Within SOGGA, Ag substituting for Ir in TiIrAu (space group C2/m) (1 in 12) is found to have a D(E) averaged from about 0.4 eV below to about 0.4 eV above EF of 0.564 states/eV per atom.

The (100) surface of perovskite YGaO3 (space group Pnma) (8.3 Å film) was studied in hybrid DFT (HSE06), where its ⟨dNN⟩ equals 1.985 Å, its distance between the top and bottom atomic planes of the slab equals 7.276 Å and its shortest interatomic distance d_min equals 1.872 Å.

Li_i^0 in molybdenum trioxide (space group Pnna, No. 52) (32-atom simulation cell) was studied in hybrid DFT (HSE06), where its calculated maximum bandgap in the neighbourhood of the Fermi energy equals 2.983 eV and its calculated E_gap (HOMO-LUMO) equals 0.000 eV. As measured, undoped MoO3 (Pnma) has a band gap of 2.9 eV (direct).

Sc6N5 (space group C2/m) was studied in HISS, where its D(E) averaged from about 0.4 eV below to about 0.4 eV above EF equals 0.176 states/eV per atom.

Zn_Ag (site 4 of 5) in Ag5CuAl4 (space group Pm, No. 6) (1 of 20 replaced) was studied in PET-OMat-S (machine-learned potential), where its ΔE_sub equals 0.2 eV.

Within r2SCAN+rVV10, InGaAl2P4 (space group Pmm2, No. 25) is found to have a calculated maximum bandgap in the neighbourhood of the Fermi energy of 1.777 eV and a calculated E_gap (HOMO-LUMO) of 1.777 eV.

Ca_Y in YMnNi4 (space group F-43m, No. 216) (1 of 4 replaced) was studied in optB88-vdW, where its D(E) averaged from about 0.4 eV below to about 0.4 eV above EF equals 0.871 states/eV per atom, its spin polarization near the Fermi level equals -34.27 %, its total magnetic moment per cell equals 21.96 Bohr magnetons and its maximum atom-resolved spin moment equals 4.007 Bohr magnetons.

Ni3Pt5Pd6Al2 (space group C2, No. 5) was studied in SevenNet-l3i5 (machine-learned potential), where its enthalpy of mixing ΔH_mix from the I4/mmm end members Pt4Pd3Al and Ni4Pd3Al equals -10.82 meV per atom.

S_Te (12-fold site) in keithconnite (Pd20Te7) (1 of 14 replaced) was studied in DFT (r2SCAN), where its D(E) averaged from about 0.4 eV below to about 0.4 eV above EF equals 0.432 states/eV per atom.

A neutral Sc vacancy (next to 3 As and 3 S) in Sc6As3SeS2 (space group C2/m) (36-atom cell) was studied in MGGAC, where its D(E) averaged from about 0.4 eV below to about 0.4 eV above EF equals 0.306 states/eV per atom.

Within r2SCAN+rVV10, the (100) surface of Ir3Rh (space group I4/mmm) (9.5 Å film) is found to have a WF of 5.6 eV.

a ReGaSi(110) slab (space group P4/nmm, No. 129) (film thickness 6.7 Å) was studied in PET-OMat-S (machine-learned potential), where its E_surf equals 1.7 J/m2.

Within DFT (r2SCAN), Sc_Ta (3-fold site) in hexagonal perovskite Ba5Ta4O15 (1 of 4 replaced) is found to have a total magnetic moment per cell of 2 Bohr magnetons and a maximum atom-resolved spin moment of 0.633 Bohr magnetons.

a V4Al3(100) slab (space group I4/mmm, No. 139) (film thickness 7.8 Å) was studied in DFT (PBEsol), where its E_surf equals 2.5 J/m2.

Within HSEsol+SOC, a PdHg(001) slab (space group P213, No. 198) (film thickness 5.2 Å) is found to have a calculated E_gap of 0.0 eV.

a Si4C(101) slab (space group I41/amd, No. 141) (film thickness 10.4 Å) was studied in BEEF-vdW, where its D(E) averaged from about 0.2 eV below to about 0.2 eV above EF equals 0.274 states/eV per atom.

Rh_Pt in PtAgF4 (space group Fmmm, No. 69) (1 of 4 replaced) was studied in DFT (PBEsol) (remark: doubtful), where its maximum atom-resolved spin moment equals 1.250 Bohr magnetons.

a Sc5Ru4In(101) slab (space group P4/mmm, No. 123) (film thickness 9.4 Å) was studied in hybrid DFT (HSE06) (remark: doubtful: it includes the strain energy of another functional's geometry), where its E_surf equals 2.1 J/m2.

Pb_i^0 in Pb2HfTiO6 (space group Cm, No. 8) (30-atom simulation cell, with respect to the elemental phases) was studied in DFT (r2SCAN) (remark: doubtful: the cell, or its vacuum, may be too small for this result), where its defect formation enthalpy ΔHf equals 6.8 eV.

Within hybrid DFT (HSE06), In_Co in Mn2CoAl (space group F-43m, No. 216) (1 of 8 replaced) (remark: doubtful: the moment doesn't fit the electron count, so bands are partly filled on this k-mesh) is found to have a calculated E_gap (HOMO-LUMO) of 0.000 eV, a total magnetic moment per cell of 62.75 Bohr magnetons and a maximum atom-resolved spin moment of 3.949 Bohr magnetons.

Within HISS, LaNiO3 (space group C2/c, No. 15) (remark: doubtful) is found to have a magnetic moment of 0.2 μB/atom.

Within PET-OMat-S (machine-learned potential), an yttrium nickel borocarbide(100) slab (space group I4/mmm, No. 139) (film thickness 7.0 Å) is found to have an E_surf of 2.0 J/m2.

Within TASK, Ga4P2SbAs (space group Pm) is found to have a harmonic mean of the directional hole effective masses of 0.218 m_e.

A neutral H interstitial in Ta8Pt (space group I4/mmm) (27-atom cell, Ta-rich) was studied in hybrid DFT (HSE06) (remark: doubtful: it includes the strain energy of another functional's geometry), where its defect formation enthalpy ΔHf equals -0.4 eV.